[r²SCAN] orthorhombic Ba2GaSi3 (Fmmm, #69), neutral Ga vacancy defect, 24-atom cell: mean outward shift of the defect site's first shell of neighbours = -0.038 Å, largest shift of a host atom = 0.106 Å
[r²SCAN] tetragonal BaCuLaO4 (I4mm, #107), neutral Cu vacancy defect, 35-atom cell: mean outward shift of the defect site's first shell of neighbours = 0.157 Å, largest shift of a host atom = 0.314 Å
[r²SCAN] monoclinic ordered PbS0.625Se0.125Te0.25 (P2/m, #10), neutral Pb-on-S antisite defect (site 3 of 3), 32-atom cell: mean outward shift of the defect site's first shell of neighbours = 0.133 Å, largest shift of a host atom = 0.267 Å
[r²SCAN] orthorhombic Hf2N4Zr (Cmcm, #63), neutral N vacancy defect (next to 3 Hf and 2 Zr), 42-atom cell: mean outward shift of the defect site's first shell of neighbours = 0.085 Å, largest shift of a host atom = 0.109 Å